Calculated properties

## chalcopyrite silver indium selenide in I-42d, biaxially strained by -1% in the (001) plane
DFT-PBEsol results
E_strain: 0.728 meV atom⁻¹
average in-plane stress (tensile positive): -0.430 GPa

## Cd1 O4 Sn1 Zn1 in Imma, ε_biax = +1.6% in the (010) plane, all other strains zero
DFT-PBEsol results
remark: doubtful
E_strain: 5.370 meV atom⁻¹

## tellurium in Pm-3m, biaxially strained by -3.6% in the (001) plane
DFT (LDA) results
remark: doubtful: it includes the strain energy of another functional's geometry
E_strain: 13.65 meV atom⁻¹

## zinc silicon nitride in R3m, biaxially strained by -2.4% in the (0001) plane
DFT-PBEsol results
E_strain: 16.21 meV atom⁻¹
average in-plane stress (tensile positive): -10.51 GPa

## BaSrZr2O6 in Amm2, +1.2% uniaxial strain along [001]
rigid-ion Morse (force field) results
remark: doubtful
E_strain: 1.481 meV atom⁻¹
σ (uniaxial, tension positive): 2.714 GPa

## Ba1 In2 in P4/nmm, -1.5% axial strain in the [110] direction
DFT-PBEsol results
E_strain: 1.014 meV atom⁻¹

## Br4 Na2 Zn1 in Pnma, ε_biax = -2.25% in the (001) plane, all other strains zero
PET-OMat-S (machine-learned potential) results
E_strain: 2.930 meV atom⁻¹
average in-plane stress (tensile positive): -0.701 GPa

## Fe1 Mo1 Si2 in P21, +4.5% [010]/[100] shear strain
MACE-MPA-0 (machine-learned potential) results
E_strain: 7.022 meV atom⁻¹
shear stress τ: 3.812 GPa

## Ag1 La1 O7 Ta2 in I-4m2, -3% strain along [110], no Poisson relaxation
PET-OMat-S (machine-learned potential) results
E_strain: 8.953 meV atom⁻¹
σ (uniaxial, tension positive): -6.470 GPa

## Hg5 S3 Se1 Te1 in R3m, biaxially strained by -1.5% in the (0001) plane
CHGNet 0.3.0 (machine-learned potential) results
E_strain: 1.786 meV atom⁻¹
average in-plane stress (tensile positive): -0.672 GPa

## magnesium silicon nitride in R3m, biaxially strained by +1.5% in the (0001) plane
DFT (LDA) results
E_strain: 5.816 meV atom⁻¹
average in-plane stress (tensile positive): 5.858 GPa

## In1 N3 Sc1 Y1 in C2/m, +1.5% [010]/[001] shear strain
SevenNet-0 (machine-learned potential) results
E_strain: 0.816 meV atom⁻¹
shear stress τ: 1.323 GPa

## Bi1 Sb1 Te3, isolated sheet, -0.5% in-plane biaxial strain
MACE-MPA-0+D3(BJ) (machine-learned potential) results
E_strain: 0.354 meV atom⁻¹
avg. in-plane σ_2D (tension > 0): -0.353 N/m

## InAlPAs in Pmm2, -1.5% biaxial strain in the (001) plane
DFT-PBEsol results
E_strain: 3.418 meV atom⁻¹
average in-plane stress (tensile positive): -1.533 GPa

## Hg1 Se2 Zn1 in P3m1, biaxially strained by -0.8% in the (10-10) plane
DFT-PBE results
E_strain: 0.997 meV atom⁻¹
average in-plane stress (tensile positive): -0.627 GPa

## Mo1 Se6 Te2 W3 in P3m1, biaxially strained by +1.5% in the (0001) plane
MACE-MPA-0+D3(BJ) (machine-learned potential) results
E_strain: 5.130 meV atom⁻¹
average in-plane stress (tensile positive): 2.523 GPa

## moissanite-6H (silicon carbide), biaxially strained by +2% in the (0001) plane
Tersoff (force field) results
E_strain: 14.67 meV atom⁻¹
average in-plane stress (tensile positive): 11.21 GPa

## 2H-SnS2 in P-3m1, +2% uniaxial strain along [1-100]
PBE+D3(BJ) results
E_strain: 3.037 meV atom⁻¹
σ (uniaxial, tension positive): 2.187 GPa

## Cd2 S1 Te1 in P3m1, biaxially strained by -0.75% in the (0001) plane
SCAN results
E_strain: -0.266 meV atom⁻¹
average in-plane stress (tensile positive): -0.724 GPa

## zirconium nitride chloride, isolated sheet, -1.2% in-plane biaxial strain
CHGNet 0.3.0 (machine-learned potential) results
E_strain: 1.967 meV atom⁻¹
avg. in-plane σ_2D (tension > 0): -1.093 N/m

## Al3 Ga1 O6 in R3, biaxially strained by +1.2% in the (0001) plane
SevenNet-l3i5 (machine-learned potential) results
E_strain: 4.057 meV atom⁻¹
average in-plane stress (tensile positive): 5.877 GPa

## Sn3GeSi2N8 in Pm, -1.2% biaxial strain in the (001) plane
DFT-PBEsol results
E_strain: 3.188 meV atom⁻¹
average in-plane stress (tensile positive): -2.913 GPa

## Ga1 In3 S6 in R3, +1.5% axial strain in the [11-20] direction
DFT-PBE results
E_strain: 1.069 meV atom⁻¹
σ (uniaxial, tension positive): 1.086 GPa

## Mo1 N2 Ti1 in P3m1, biaxially strained by -3% in the (0001) plane
PET-OMat-S (machine-learned potential) results
E_strain: 35.80 meV atom⁻¹
average in-plane stress (tensile positive): -20.54 GPa

## ilmenite-type MnSnO3 in R-3, +2.25% shear strain between [11-20] and [0001]
rigid-ion Morse (force field) results
remark: not the ground state
E_strain: 0.989 meV atom⁻¹
shear stress τ: 1.159 GPa

## Ba1 O6 Sn1 Sr1 Ti1 in Pmmm, +1.5% strain along [001], no Poisson relaxation
SevenNet-0 (machine-learned potential) results
E_strain: 2.567 meV atom⁻¹
σ (uniaxial, tension positive): 4.050 GPa

## Co2 Hf1 in Fd-3m, biaxially strained by -1% in the (001) plane
MACE-MPA-0 (machine-learned potential) results
E_strain: 1.779 meV atom⁻¹
average in-plane stress (tensile positive): -2.121 GPa

## rutile zinc fluoride, +0.8% axial strain in the [100] direction
MACE-MPA-0+D3(BJ) (machine-learned potential) results
E_strain: 0.142 meV atom⁻¹
σ (uniaxial, tension positive): 0.478 GPa

## MnP-type nickel germanide, biaxially strained by -2% in the (001) plane
MACE-MPA-0 (machine-learned potential) results
E_strain: 6.359 meV atom⁻¹
average in-plane stress (tensile positive): -3.772 GPa

## Ru5Co3Al8 in Pmmm, +3.38% shear strain between [010] and [001]
PET-OMat-S (machine-learned potential) results
E_strain: 5.527 meV atom⁻¹
shear stress τ: 4.050 GPa

## Mg1 O3 Zn2 in R3, ε_biax = +2.4% in the (0001) plane, all other strains zero
rigid-ion Morse (force field) results
E_strain: 12.98 meV atom⁻¹
average in-plane stress (tensile positive): 6.944 GPa

## Mo1 S1 Se1 in P63mc, biaxially strained by +1.5% in the (0001) plane
PET-MAD-S 1.6+D3(BJ) (machine-learned potential) results
E_strain: 5.767 meV atom⁻¹
average in-plane stress (tensile positive): 3.101 GPa